{"formula": "InAlAsSb", "sg": "P3m1", "xc": "HSE06 hybrid DFT", "calculated largest eigenvalue gap in the neighborhood of the Fermi level [eV]": 0.617, "calculated energy gap between occupied and unoccupied states [eV]": 0.617}
{"formula": "Ir₅Rh₃", "sg": "No. 123", "xc": "DFT (PBEsol)", "bulk modulus B [GPa]": 354}
{"formula": "Al₅P₄Sb", "sg": "No. 82", "case": "(100)-oriented surface, 17.7 Å slab", "xc": "BLYP+D3", "ionization energy [eV]": 4.5}
{"formula": "VMo", "sg": "No. 129", "xc": "MACE-MPA-0 (machine-learned potential)", "enthalpy of formation [eV atom⁻¹]": -0.1}
{"formula": "Ca₃SnGe₅P₆", "sg": "No. 8", "xc": "r²SCAN+rVV10", "average distance between Ge and its 3 nearest neighbours [Å]": 2.499, "average distance between Sn and its 3 nearest neighbours [Å]": 2.661}
{"formula": "SrRh6GeAs3", "sg": "P-6m2", "case": "Sb substituting for As, 1 in 9", "xc": "HSE06 hybrid DFT", "average DOS within approximately ±0.4 eV of the Fermi level [states/eV per atom]": 0.343}
{"formula": "NbSn₂PtS₈", "sg": "No. 10", "case": "ultrathin sheet, number of layers: 2", "xc": "DFT-LDA", "remark": "doubtful", "average DOS within approximately ±0.2 eV of the Fermi level [states/eV per atom]": 0.315}
{"formula": "Ba₂Pt₅Au₅", "sg": "No. 47", "case": "copper on the gold site (Cu_Au) (6-fold site), substituted fraction x = 1/10", "xc": "PET-OMat-S (machine-learned potential)", "substitutional energy [eV]": 0.2}
{"formula": "MnCo2Fe3", "sg": "P-3m1", "xc": "MEAM (force field)", "bulk modulus B [GPa]": 194}
{"formula": "Hf₂NiSi₂", "sg": "No. 127", "xc": "r2SCAN meta-GGA", "enthalpy of formation [eV atom⁻¹]": -0.8}
{"formula": "Heusler TiCu₂Al", "case": "cadmium on the aluminum site (Cd_Al), substituted fraction x = 1/8", "xc": "BEEF-vdW", "substitutional energy [eV]": 1.0}
{"formula": "PdAu₆In₂", "sg": "No. 12", "case": "(001)-oriented surface, 8.0 Å slab", "xc": "r2SCAN meta-GGA", "WF [eV]": 5.0}
{"formula": "Y3ScC2Se2", "sg": "P3m1", "case": "(11-20) surface, 3.7 Å film", "xc": "r²SCAN+D3(BJ)-ATM", "remark": "doubtful: it includes the strain energy of another functional's geometry", "E_surf [J m⁻²]": 1.2}
{"formula": "Mn2AlO6", "sg": "P-31m", "xc": "DFT (PBEsol)", "net spin moment [Bohr magnetons per atom]": 0.6}
{"formula": "MoCr", "sg": "No. 227", "case": "(311)-oriented surface, 3.6 Å slab", "xc": "mBEEF", "remark": "doubtful", "WF [eV]": 4.1}
{"formula": "CsRbBr₂F₂", "sg": "No. 107", "case": "(100)-oriented surface, 6.2 Å slab", "xc": "DFT (PBEsol)", "ionization energy [eV]": 4.4}
{"formula": "Ca₃IrAl₃Si₂", "case": "thin (10-10)-oriented layer, roughly 12 angstroms thick, using the ordered phase's crystallographic axes, outermost calcium atoms replaced by strontium", "xc": "DFT (PBEsol)", "calculated band gap [eV]": 0.0}
{"formula": "Ca6PdSb2", "sg": "P-62m", "xc": "DFT (PBEsol)", "enthalpy of formation [eV atom⁻¹]": -0.7}
{"formula": "Pt₅Zn", "sg": "No. 123", "case": "(101)-oriented surface, 10.7 Å slab", "xc": "vdW-DF3-opt2", "remark": "doubtful: it includes the strain energy of another functional's geometry", "E_surf [J m⁻²]": 2.0}
{"formula": "PdGa3", "sg": "Cmcm", "xc": "r2SCAN meta-GGA", "average DOS within approximately ±0.2 eV of the Fermi level [states/eV per atom]": 0.220}
{"formula": "In4GaAs3Sb2", "sg": "R3m", "case": "(11-20) surface, 8.7 Å film", "xc": "DFT (PBEsol)", "EA [eV]": 4.0}
{"formula": "Ti₂V₃Fe", "sg": "No. 166", "case": "neutral titanium on the vanadium site (Ti_V), 24-atom simulation cell, with respect to the elemental phases", "xc": "optB88-vdW", "remark": "doubtful: it includes the strain energy of another functional's geometry", "E_f [eV]": 0.4}
{"formula": "Ca₂AuGe₂", "sg": "No. 12", "case": "titanium on the calcium site (Ti_Ca) (11-fold site), substituted fraction x = 1/12", "xc": "DFT (PBEsol)", "average DOS within approximately ±0.4 eV of the Fermi level [states/eV per atom]": 0.342}
{"formula": "SrAs2Se4", "sg": "P1", "xc": "r2SCAN meta-GGA", "enthalpy of formation [eV atom⁻¹]": -0.7}